DFT results

Calculations on Cu3Be2H (I4/mmm) with DFT (r2SCAN) yield a ΔE_f of 0.08 eV/atom.